{"compound": "CH3CHNCH3* → CH3CNCH3* + H* on Cu(111)", "method": "optB88-vdW//rev-vdW-DF2", "remark": "not checked against measurements", "reaction energy E_rxn, non-interacting separate adsorbates [eV]": 0.42}
{"compound": "Si0.5Ge0.5(100)-(2×1), with one H on each dimer atom", "system": "etch step (*Si)GeH3 + H(g) → *Si• + GeH4(g) (H• breaking the last Ge-Si back bond, from the Ge side; once the site has reacted with 2 H2), at a site where one Ge atom starts bonded to H at 1.53, H at 1.53, H at 1.54, Si at 2.39 Å, 1.22 nm² cell", "method": "RPBE//r2SCAN+rVV10", "remark": "not checked against measurements; one random arrangement of the alloy", "energy of reaction between the separated reactants and the separated products [eV]": -1.76, "energy change from the separated reactants to the products as adsorbed, desorption not included [eV]": -1.59, "product desorption energy [eV]": -0.17}